Relaxed structures from a DFT study of B substituting for Si at the coincidence interface of Si-terminated CoSi2(111) with bcc Ta(110)

They can include metastable forms and reference structures, such as a clean host or a free molecule. Learned potentials proposed many of the starting structures, and made any amorphous part.

A periodic cell (BCo40Si79Ta64), relaxed in r2SCAN with the first 46 atoms held:
184
Lattice="-7.5171 6.51 0 -11.2757 -6.51 0 -0.9638 0.3663 21.6601" pbc="T T T"
Co -14.222 -3.535 0.444
Co -8.584 -0.28 0.444
Si -12.315 -4.67 0.644
Si -6.677 -1.415 0.644
Si -8.768 -4.629 0.677
Si -3.13 -1.374 0.677
Si -12.531 1.862 0.696
Si -6.893 5.117 0.696
Si -10.67 -1.389 0.8
Si -14.338 -1.29 0.833
Si -5.032 1.866 0.8
Si -8.7 1.965 0.833
Ta -9.664 -2.753 18.799
Ta -4.026 0.502 18.799
Ta -12.078 1.443 18.819
Ta -6.44 4.698 18.819
Ta -12.563 -4.245 18.931
Ta -6.924 -0.99 18.931
Ta -17.401 0.978 18.903
Ta -14.606 2.638 18.903
Ta -11.763 4.233 18.903
Ta -8.968 5.893 18.903
Ta -15.198 -3.142 18.991
Ta -12.2 -1.425 18.959
Ta -14.822 -0.315 18.952
Ta -9.559 0.113 18.991
Ta -6.562 1.83 18.959
Ta -9.183 2.94 18.952
Si -11.538 -5.493 20.914
Si -13.61 -2.161 20.919
Si -5.9 -2.238 20.914
Si -7.972 1.094 20.919
Si -15.421 1.192 20.938
Si -9.783 4.447 20.938
Si -9.727 -1.806 21.067
Si -11.273 0.977 21.098
Si -4.089 1.449 21.067
Si -5.635 4.232 21.098
Co -11.519 -3.186 21.329
Co -5.881 0.069 21.329
Co -7.893 -3.146 21.434
Co -13.409 0.112 21.387
Co -2.255 0.109 21.434
Co -7.771 3.367 21.387
Co -17.198 -0.037 21.517
Co -11.56 3.218 21.517
Si -10.678 -3.493 2.189
Si -6.953 -3.497 2.174
Si -16.33 -0.263 2.227
Si -12.579 -0.225 2.237
Si -5.039 -0.234 2.188
Si -1.318 -0.242 2.176
Si -10.702 3.002 2.225
Si -6.943 3.027 2.238
Si -14.589 -3.432 2.574
Si -8.957 -0.179 2.57
Co -8.835 -4.583 2.949
Co -12.623 -4.523 2.877
Co -6.981 -1.266 2.866
Co -3.203 -1.319 2.959
Co -12.613 1.941 2.972
Co -6.974 5.189 2.963
Co -10.79 -1.354 3.071
Co -14.464 -1.26 3.125
Co -5.144 1.905 3.072
Co -8.842 1.999 3.109
Si -10.738 -5.661 3.716
Si -5.103 -2.395 3.734
Si -8.828 -2.421 3.761
Si -3.205 0.835 3.789
Si -14.475 0.894 3.837
Si -8.849 4.154 3.832
Si -12.622 -2.394 3.908
Si -10.773 0.891 3.864
Si -6.988 0.868 3.868
Si -5.132 4.145 3.862
Si -12.631 -4.581 5.237
Si -6.97 -1.292 5.227
Si -8.821 -4.593 5.26
Si -3.22 -1.317 5.291
Si -12.635 1.934 5.31
Si -6.997 5.17 5.295
Si -14.493 -1.294 5.415
Si -10.762 -1.285 5.357
Si -8.888 1.975 5.394
Si -5.138 1.961 5.369
Co -10.767 -5.692 6.003
Co -8.803 -2.355 6.04
Co -5.131 -2.413 6.033
Co -3.203 0.893 6.09
Co -7.023 0.848 6.172
Co -14.497 0.882 6.173
Co -10.765 0.869 6.174
Co -8.871 4.14 6.155
Co -5.119 4.135 6.168
Co -12.614 -2.447 6.252
Si -10.635 -3.519 6.543
Si -5.078 -0.237 6.702
Si -14.561 -3.475 6.949
Si -7.011 -3.459 6.902
Si -16.414 -0.184 6.898
Si -8.902 -0.215 6.923
Si -1.377 -0.214 6.894
Si -7.005 3.037 6.934
Si -10.782 3.064 6.892
Si -12.641 -0.21 6.952
Si -10.872 -5.672 8.289
Si -5.245 -2.44 8.334
Si -8.87 -2.304 8.319
Si -10.778 0.883 8.448
Si -7.194 0.888 8.44
Si -3.297 0.9 8.353
Si -14.566 0.969 8.444
Si -8.912 4.181 8.418
Si -5.165 4.18 8.433
Si -12.899 -2.3 8.476
Co -10.988 -3.426 8.668
Co -5.388 -0.298 8.913
Co -10.825 3.158 9.245
Co -12.638 -0.205 9.345
Co -16.49 -0.037 9.273
Co -6.989 3.042 9.315
Co -14.663 -3.426 9.442
Co -7.11 -3.402 9.396
Co -8.941 -0.203 9.422
Co -1.471 -0.204 9.387
Si -9.248 -4.297 9.664
Si -10.783 -1.528 9.691
Si -3.547 -1.13 9.694
Si -5.18 1.708 9.716
Si -12.624 1.966 9.825
Si -8.968 2.099 9.827
Si -6.983 5.215 9.834
Si -12.557 -4.436 9.858
Si -14.636 -1.106 9.859
B -6.898 -1.111 9.989
Ta -8.272 -1.89 11.68
Ta -5.341 -0.213 11.732
Ta -10.956 -3.443 11.771
Ta -13.6 -2.351 11.836
Ta -18.855 0.229 11.815
Ta -7.947 0.893 11.816
Ta -2.69 1.34 11.821
Ta -13.218 3.51 11.775
Ta -16.278 -1.064 11.875
Ta -13.432 0.544 11.869
Ta -15.955 1.738 11.935
Ta -10.629 2.211 11.86
Ta -7.79 3.768 11.865
Ta -10.85 -0.569 11.951
Ta -5.215 2.662 11.981
Ta -10.301 4.998 11.991
Ta -12.479 -4.306 14.185
Ta -9.656 -2.677 14.178
Ta -12.257 -1.467 14.219
Ta -6.852 -1.061 14.161
Ta -14.841 -0.248 14.237
Ta -9.412 0.164 14.228
Ta -4.029 0.569 14.207
Ta -17.424 0.976 14.201
Ta -12.018 1.377 14.228
Ta -6.627 1.773 14.229
Ta -14.589 2.624 14.2
Ta -9.207 2.999 14.241
Ta -11.802 4.224 14.209
Ta -6.383 4.624 14.235
Ta -8.947 5.879 14.237
Ta -15.05 -3.091 14.251
Ta -11.103 -3.499 16.517
Ta -8.258 -1.869 16.527
Ta -5.47 -0.249 16.516
Ta -18.827 0.174 16.529
Ta -13.443 0.554 16.541
Ta -2.616 1.392 16.541
Ta -16.015 1.803 16.526
Ta -13.197 3.425 16.521
Ta -7.809 3.808 16.546
Ta -10.381 5.055 16.536
Ta -13.67 -2.279 16.583
Ta -16.243 -1.05 16.557
Ta -10.85 -0.656 16.555
Ta -8.039 0.97 16.575
Ta -10.611 2.204 16.558
Ta -5.216 2.598 16.562

A periodic cell (BCo40Si79Ta64), relaxed in r2SCAN with the first 46 atoms held:
184
Lattice="-7.5171 6.51 0 -11.2757 -6.51 0 -0.9638 0.3663 21.6601" pbc="T T T"
Co -14.222 -3.535 0.444
Co -8.584 -0.28 0.444
Si -12.315 -4.67 0.644
Si -6.677 -1.415 0.644
Si -8.768 -4.629 0.677
Si -3.13 -1.374 0.677
Si -12.531 1.862 0.696
Si -6.893 5.117 0.696
Si -10.67 -1.389 0.8
Si -14.338 -1.29 0.833
Si -5.032 1.866 0.8
Si -8.7 1.965 0.833
Ta -9.664 -2.753 18.799
Ta -4.026 0.502 18.799
Ta -12.078 1.443 18.819
Ta -6.44 4.698 18.819
Ta -12.563 -4.245 18.931
Ta -6.924 -0.99 18.931
Ta -17.401 0.978 18.903
Ta -14.606 2.638 18.903
Ta -11.763 4.233 18.903
Ta -8.968 5.893 18.903
Ta -15.198 -3.142 18.991
Ta -12.2 -1.425 18.959
Ta -14.822 -0.315 18.952
Ta -9.559 0.113 18.991
Ta -6.562 1.83 18.959
Ta -9.183 2.94 18.952
Si -11.538 -5.493 20.914
Si -13.61 -2.161 20.919
Si -5.9 -2.238 20.914
Si -7.972 1.094 20.919
Si -15.421 1.192 20.938
Si -9.783 4.447 20.938
Si -9.727 -1.806 21.067
Si -11.273 0.977 21.098
Si -4.089 1.449 21.067
Si -5.635 4.232 21.098
Co -11.519 -3.186 21.329
Co -5.881 0.069 21.329
Co -7.893 -3.146 21.434
Co -13.409 0.112 21.387
Co -2.255 0.109 21.434
Co -7.771 3.367 21.387
Co -17.198 -0.037 21.517
Co -11.56 3.218 21.517
Si -10.666 -3.49 2.184
Si -6.944 -3.492 2.173
Si -16.321 -0.261 2.225
Si -12.573 -0.231 2.235
Si -5.025 -0.239 2.182
Si -1.306 -0.24 2.17
Si -10.677 2.987 2.229
Si -6.934 3.024 2.232
Si -14.592 -3.443 2.572
Si -8.945 -0.185 2.574
Co -8.824 -4.577 2.948
Co -12.61 -4.514 2.867
Co -6.967 -1.257 2.875
Co -3.181 -1.328 2.947
Co -12.601 1.933 2.961
Co -6.964 5.191 2.959
Co -10.781 -1.353 3.074
Co -14.46 -1.271 3.122
Co -5.15 1.895 3.078
Co -8.81 1.98 3.134
Si -10.726 -5.658 3.711
Si -5.084 -2.406 3.71
Si -8.821 -2.417 3.765
Si -3.181 0.833 3.759
Si -14.466 0.889 3.824
Si -8.822 4.141 3.825
Si -12.61 -2.388 3.909
Si -10.758 0.888 3.865
Si -5.127 4.142 3.861
Si -6.971 0.863 3.954
Si -12.596 -4.564 5.217
Si -6.957 -1.307 5.226
Si -8.808 -4.587 5.258
Si -3.16 -1.345 5.252
Si -12.62 1.916 5.292
Si -6.984 5.178 5.29
Si -14.485 -1.3 5.41
Si -10.737 -1.272 5.368
Si -8.822 1.938 5.435
Si -5.109 1.972 5.361
Co -10.749 -5.685 5.999
Co -5.107 -2.438 5.996
Co -8.784 -2.339 6.049
Co -3.149 0.903 6.042
Co -14.486 0.871 6.157
Co -10.742 0.882 6.174
Co -8.838 4.12 6.155
Co -5.118 4.126 6.169
Co -12.597 -2.439 6.257
Co -6.938 0.8 6.364
Si -4.966 -0.271 6.529
Si -10.618 -3.512 6.551
Si -14.545 -3.465 6.928
Si -7 -3.476 6.878
Si -16.408 -0.186 6.889
Si -12.623 -0.207 6.945
Si -1.365 -0.221 6.882
Si -10.764 3.073 6.897
Si -8.877 -0.182 7.005
Si -6.995 3.025 6.974
Si -10.893 -5.664 8.288
Si -5.255 -2.398 8.284
Si -8.897 -2.312 8.314
Si -3.306 0.951 8.304
B -6.996 1.269 8.337
Si -14.567 0.946 8.42
Si -10.797 0.93 8.439
Si -8.934 4.204 8.415
Si -5.181 4.199 8.437
Si -12.913 -2.292 8.48
Co -5.517 -0.117 8.601
Co -11.003 -3.418 8.677
Co -12.641 -0.191 9.339
Co -16.512 -0.04 9.257
Co -7.019 3.059 9.32
Co -10.861 3.245 9.275
Co -7.128 -3.457 9.396
Co -14.694 -3.419 9.438
Co -9.009 -0.17 9.421
Co -1.547 -0.198 9.381
Si -9.273 -4.308 9.675
Si -10.798 -1.515 9.7
Si -3.748 -1.009 9.667
Si -5.252 1.703 9.691
Si -12.589 -4.431 9.848
Si -12.629 1.982 9.832
Si -8.977 2.101 9.778
Si -7.021 5.241 9.825
Si -6.96 -1.171 9.862
Si -14.647 -1.097 9.856
Ta -10.997 -3.444 11.776
Ta -13.635 -2.345 11.842
Ta -8.36 -1.909 11.816
Ta -5.375 -0.189 11.785
Ta -18.895 0.238 11.811
Ta -7.993 0.917 11.814
Ta -2.722 1.35 11.808
Ta -10.648 2.206 11.844
Ta -13.244 3.49 11.81
Ta -7.846 3.789 11.838
Ta -16.311 -1.058 11.863
Ta -13.464 0.544 11.866
Ta -10.368 5 11.919
Ta -10.897 -0.57 11.976
Ta -15.99 1.732 11.955
Ta -5.261 2.676 11.954
Ta -12.509 -4.307 14.184
Ta -15.081 -3.088 14.241
Ta -9.69 -2.678 14.206
Ta -12.29 -1.469 14.232
Ta -6.869 -1.051 14.187
Ta -14.87 -0.25 14.24
Ta -9.435 0.17 14.242
Ta -4.055 0.575 14.205
Ta -17.456 0.972 14.208
Ta -12.04 1.379 14.228
Ta -6.652 1.788 14.222
Ta -14.611 2.622 14.223
Ta -9.229 3.008 14.227
Ta -11.811 4.23 14.199
Ta -6.413 4.63 14.226
Ta -8.982 5.875 14.209
Ta -11.118 -3.5 16.521
Ta -8.266 -1.864 16.537
Ta -5.479 -0.244 16.523
Ta -18.845 0.171 16.523
Ta -13.458 0.557 16.544
Ta -2.631 1.393 16.535
Ta -16.028 1.799 16.533
Ta -13.202 3.427 16.526
Ta -7.821 3.811 16.54
Ta -10.389 5.056 16.528
Ta -13.687 -2.279 16.581
Ta -16.26 -1.051 16.556
Ta -10.865 -0.652 16.56
Ta -8.048 0.975 16.58
Ta -10.619 2.206 16.554
Ta -5.229 2.604 16.559

A slab (BCo40Si79Ta64), relaxed in r2SCAN with the first 46 atoms held:
184
Lattice="-7.5171 6.51 0 -11.2757 -6.51 0 0 0 32.52" pbc="T T F"
Ta -9.664 -2.753 13.342
Ta -4.026 0.502 13.342
Ta -9.884 -5.532 13.446
Ta -7.089 -3.872 13.446
Ta -4.246 -2.277 13.446
Ta -1.451 -0.617 13.446
Ta -12.078 1.443 13.362
Ta -6.44 4.698 13.362
Ta -12.563 -4.245 13.474
Ta -12.2 -1.425 13.501
Ta -6.924 -0.99 13.474
Ta -14.822 -0.315 13.495
Ta -9.559 0.113 13.534
Ta -6.562 1.83 13.501
Ta -9.183 2.94 13.495
Ta -3.922 3.368 13.534
Si -11.538 -5.493 15.456
Si -13.61 -2.161 15.462
Si -5.9 -2.238 15.456
Si -7.972 1.094 15.462
Si -15.421 1.192 15.481
Si -9.783 4.447 15.481
Si -9.727 -1.806 15.61
Si -11.273 0.977 15.641
Si -4.089 1.449 15.61
Si -5.635 4.232 15.641
Co -11.519 -3.186 15.871
Co -13.409 0.112 15.93
Co -5.881 0.069 15.871
Co -7.771 3.367 15.93
Co -7.893 -3.146 15.977
Co -2.255 0.109 15.977
Co -17.198 -0.037 16.06
Co -11.56 3.218 16.06
Co -9.548 0.086 16.647
Co -3.91 3.341 16.647
Si -13.279 -4.304 16.847
Si -7.641 -1.049 16.847
Si -9.732 -4.263 16.88
Si -4.094 -1.008 16.88
Si -13.495 2.228 16.899
Si -7.856 5.483 16.899
Si -11.634 -1.023 17.003
Si -15.302 -0.924 17.036
Si -5.996 2.232 17.003
Si -9.663 2.331 17.036
B -4.041 0.577 5.921
Ta -2.935 -1.366 6.45
Ta -5.833 -0.452 6.426
Ta -2.252 1.612 6.427
Ta -11.196 -6.383 6.467
Ta -8.494 -4.757 6.514
Ta -11.003 -3.429 6.497
Ta -5.72 -3.209 6.487
Ta -13.651 -2.148 6.496
Ta -8.364 -1.916 6.496
Ta -16.249 -1.053 6.484
Ta -10.872 -0.601 6.522
Ta -13.439 0.574 6.521
Ta -8.166 1.024 6.48
Ta -10.632 2.2 6.487
Ta -5.151 2.515 6.455
Ta -7.797 3.827 6.47
Ta -4.046 0.58 8.565
Ta -15.059 -3.095 8.73
Ta -4.308 -2.264 8.71
Ta -1.437 -0.627 8.691
Ta -6.649 1.776 8.711
Ta -9.221 3.038 8.731
Ta -6.384 4.615 8.727
Ta -9.895 -5.552 8.79
Ta -12.435 -4.27 8.83
Ta -7.107 -3.926 8.8
Ta -9.688 -2.674 8.806
Ta -12.262 -1.433 8.817
Ta -6.937 -1.083 8.827
Ta -14.854 -0.258 8.804
Ta -9.471 0.195 8.812
Ta -12.029 1.4 8.799
Ta -2.87 -1.438 11.04
Ta -11.332 -6.356 11.08
Ta -8.502 -4.728 11.101
Ta -11.118 -3.502 11.106
Ta -5.67 -3.073 11.089
Ta -13.699 -2.286 11.141
Ta -8.262 -1.857 11.114
Ta -16.262 -1.067 11.102
Ta -10.867 -0.631 11.124
Ta -5.462 -0.23 11.054
Ta -13.453 0.56 11.112
Ta -8.034 0.993 11.136
Ta -2.641 1.375 11.065
Ta -10.603 2.23 11.103
Ta -5.223 2.591 11.068
Ta -7.813 3.814 11.069
Si -11.634 -3.127 18.399
Si -7.906 -3.132 18.382
Si -17.287 0.113 18.429
Si -13.526 0.141 18.443
Si -5.993 0.128 18.391
Si -2.264 0.122 18.376
Si -11.647 3.366 18.427
Si -7.887 3.397 18.441
Si -9.877 0.181 18.776
Si -4.239 3.437 18.775
Co -13.562 -4.179 19.088
Co -9.793 -4.214 19.148
Co -4.151 -0.959 19.135
Co -7.923 -0.92 19.089
Co -13.558 2.312 19.167
Co -7.918 5.569 19.168
Co -11.72 -0.984 19.261
Co -15.415 -0.889 19.299
Co -6.082 2.269 19.259
Co -9.773 2.364 19.303
Si -6.042 -2.025 19.939
Si -11.683 -5.282 19.952
Si -9.785 -2.067 19.98
Si -13.558 -2.041 20.048
Si -11.713 1.247 20.031
Si -4.146 1.186 19.976
Si -15.435 1.27 19.996
Si -9.795 4.528 19.987
Si -6.073 4.503 20.032
Si -7.917 1.214 20.059
Si -13.555 -4.198 21.479
Si -9.807 -4.203 21.491
Si -7.918 -0.947 21.479
Si -4.161 -0.945 21.467
Si -13.566 2.313 21.512
Si -7.919 5.569 21.513
Si -15.444 -0.935 21.591
Si -11.694 -0.95 21.571
Si -9.795 2.305 21.595
Si -6.053 2.301 21.561
Co -6.046 -2.019 22.228
Co -11.697 -5.281 22.255
Co -13.574 -2.05 22.321
Co -9.786 -2.032 22.265
Co -15.447 1.249 22.292
Co -11.691 1.234 22.315
Co -7.916 1.202 22.34
Co -4.149 1.222 22.256
Co -9.801 4.494 22.275
Co -6.051 4.47 22.317
Si -11.675 -3.117 23.061
Si -7.915 -3.099 23.067
Si -13.57 0.141 23.071
Si -9.808 0.131 23.082
Si -6.018 0.133 23.064
Si -2.291 0.142 23.056
Si -17.337 0.15 23.055
Si -11.69 3.416 23.056
Si -7.935 3.391 23.08
Si -4.168 3.374 23.097
Si -6.051 -2.026 24.529
Si -11.715 -5.305 24.581
Si -13.561 -2.039 24.61
Si -9.798 -2.027 24.574
Si -15.437 1.226 24.597
Si -7.889 1.19 24.635
Si -4.164 1.228 24.556
Si -11.688 1.271 24.615
Si -9.803 4.483 24.57
Si -6.045 4.485 24.615
Co -11.665 -3.129 25.345
Co -5.994 0.105 25.346
Co -2.325 0.123 25.329
Co -17.324 0.156 25.34
Co -11.696 3.46 25.337
Co -7.905 -3.104 25.359
Co -13.555 0.132 25.355
Co -9.819 0.147 25.362
Co -7.935 3.386 25.361
Co -4.174 3.384 25.393
Si -13.534 -4.187 25.992
Si -9.792 -4.19 26.002
Si -11.68 -0.961 26.002
Si -15.445 -0.935 26.016
Si -7.962 -0.938 25.998
Si -13.567 2.281 25.983
Si -9.816 2.295 25.974
Si -6.065 2.315 25.994
Si -7.906 5.576 25.972

A slab (BCo40Si79Ta64), relaxed in r2SCAN with the first 46 atoms held:
184
Lattice="-7.5171 6.51 0 -11.2757 -6.51 0 0 0 32.52" pbc="T T F"
Ta -9.664 -2.753 13.342
Ta -4.026 0.502 13.342
Ta -9.884 -5.532 13.446
Ta -7.089 -3.872 13.446
Ta -4.246 -2.277 13.446
Ta -1.451 -0.617 13.446
Ta -12.078 1.443 13.362
Ta -6.44 4.698 13.362
Ta -12.563 -4.245 13.474
Ta -12.2 -1.425 13.501
Ta -6.924 -0.99 13.474
Ta -14.822 -0.315 13.495
Ta -9.559 0.113 13.534
Ta -6.562 1.83 13.501
Ta -9.183 2.94 13.495
Ta -3.922 3.368 13.534
Si -11.538 -5.493 15.456
Si -13.61 -2.161 15.462
Si -5.9 -2.238 15.456
Si -7.972 1.094 15.462
Si -15.421 1.192 15.481
Si -9.783 4.447 15.481
Si -9.727 -1.806 15.61
Si -11.273 0.977 15.641
Si -4.089 1.449 15.61
Si -5.635 4.232 15.641
Co -11.519 -3.186 15.871
Co -13.409 0.112 15.93
Co -5.881 0.069 15.871
Co -7.771 3.367 15.93
Co -7.893 -3.146 15.977
Co -2.255 0.109 15.977
Co -17.198 -0.037 16.06
Co -11.56 3.218 16.06
Co -9.548 0.086 16.647
Co -3.91 3.341 16.647
Si -13.279 -4.304 16.847
Si -7.641 -1.049 16.847
Si -9.732 -4.263 16.88
Si -4.094 -1.008 16.88
Si -13.495 2.228 16.899
Si -7.856 5.483 16.899
Si -11.634 -1.023 17.003
Si -15.302 -0.924 17.036
Si -5.996 2.232 17.003
Si -9.663 2.331 17.036
Ta -11.328 -6.341 6.5
Ta -8.504 -4.714 6.5
Ta -11.088 -3.486 6.502
Ta -5.69 -3.086 6.5
Ta -13.674 -2.271 6.51
Ta -8.273 -1.863 6.499
Ta -2.866 -1.459 6.5
Ta -16.258 -1.054 6.503
Ta -10.855 -0.643 6.509
Ta -5.451 -0.231 6.502
Ta -13.435 0.573 6.503
Ta -8.036 0.984 6.51
Ta -2.635 1.391 6.5
Ta -10.621 2.201 6.503
Ta -5.218 2.612 6.509
Ta -7.797 3.828 6.503
Ta -9.916 -5.528 8.751
Ta -12.503 -4.305 8.758
Ta -7.096 -3.9 8.752
Ta -15.084 -3.085 8.772
Ta -9.684 -2.675 8.755
Ta -4.278 -2.273 8.751
Ta -12.268 -1.459 8.77
Ta -6.865 -1.05 8.757
Ta -1.458 -0.646 8.752
Ta -14.851 -0.242 8.763
Ta -9.447 0.17 8.772
Ta -4.046 0.58 8.755
Ta -12.029 1.385 8.759
Ta -6.629 1.796 8.77
Ta -9.213 3.013 8.763
Ta -6.391 4.64 8.759
Ta -11.318 -6.34 11.081
Ta -8.505 -4.711 11.079
Ta -11.114 -3.497 11.081
Ta -5.681 -3.085 11.081
Ta -13.685 -2.275 11.135
Ta -8.262 -1.864 11.089
Ta -2.867 -1.456 11.08
Ta -16.249 -1.046 11.099
Ta -10.862 -0.647 11.105
Ta -5.476 -0.242 11.08
Ta -13.451 0.56 11.088
Ta -8.047 0.98 11.135
Ta -2.624 1.39 11.09
Ta -10.612 2.208 11.1
Ta -5.224 2.608 11.105
Ta -7.814 3.814 11.088
Si -11.638 -3.116 18.393
Si -7.899 -3.118 18.367
Si -17.289 0.108 18.423
Si -13.528 0.146 18.439
Si -5.992 0.126 18.387
Si -2.274 0.108 18.37
Si -11.652 3.379 18.418
Si -7.874 3.386 18.449
Si -9.88 0.241 18.775
Si -4.24 3.429 18.777
Co -13.571 -4.191 19.093
Co -9.774 -4.198 19.119
Co -7.935 -0.899 19.072
Co -4.163 -0.959 19.154
Co -13.558 2.323 19.155
Co -7.928 5.557 19.174
Co -11.719 -0.969 19.252
Co -15.419 -0.896 19.29
Co -6.055 2.247 19.304
Co -9.781 2.425 19.342
Si -11.661 -5.272 19.853
Si -6.081 -2.027 19.934
Si -13.552 -2.045 20.026
Si -9.786 -2.039 19.958
Si -4.122 1.171 20.045
Si -15.422 1.268 19.972
Si -11.721 1.261 20.028
Si -6.077 4.504 20.018
Si -7.935 1.233 20.055
Si -9.802 4.562 20.087
Si -9.716 -4.142 21.446
Si -4.283 -1.004 21.425
Si -13.51 -4.253 21.48
Si -7.947 -0.901 21.47
Si -13.58 2.32 21.498
Si -7.941 5.601 21.522
Si -15.458 -0.966 21.575
Si -11.713 -0.93 21.56
Si -5.968 2.212 21.609
Si -9.835 2.454 21.635
Co -11.562 -5.229 22.1
Co -9.789 -1.992 22.246
Co -6.109 -2.018 22.237
Co -13.592 -2.086 22.292
Co -15.425 1.221 22.267
Co -11.695 1.263 22.304
Co -7.949 1.276 22.326
Co -6.071 4.405 22.289
Co -3.928 0.998 22.437
Co -9.904 4.842 22.483
B -1.919 0.356 22.718
Si -11.655 -3.104 22.989
Si -17.31 0.123 22.994
Si -7.961 -3.123 23.068
Si -13.572 0.112 23.058
Si -6.102 0.121 23.093
Si -9.832 0.152 23.085
Si -4.175 3.336 23.072
Si -11.757 3.418 23.092
Si -7.989 3.442 23.094
Si -11.754 -5.318 24.366
Si -13.648 -2.067 24.58
Si -9.87 -2.055 24.553
Si -6.154 -2.068 24.569
Co -2.456 0.072 24.621
Si -15.505 1.182 24.569
Si -11.766 1.186 24.605
Si -8.018 1.202 24.625
Si -6.123 4.433 24.591
Si -4.368 1.224 24.678
Si -9.936 4.344 24.703
Co -11.763 -3.204 25.27
Co -17.442 0.123 25.269
Co -13.639 0.079 25.349
Co -8.008 -3.161 25.36
Co -9.894 0.095 25.376
Co -6.164 0.102 25.387
Co -11.805 3.339 25.391
Co -4.263 3.348 25.366
Co -8.044 3.38 25.379
Si -13.62 -4.331 25.782
Si -8.077 5.613 25.779
Si -4.273 -0.983 25.89
Si -9.882 -4.238 25.953
Si -15.55 -0.954 25.984
Si -11.754 -1.028 25.982
Si -8.039 -1.007 26.048
Si -13.68 2.237 26.037
Si -9.908 2.234 26.063
Si -6.172 2.285 26.058
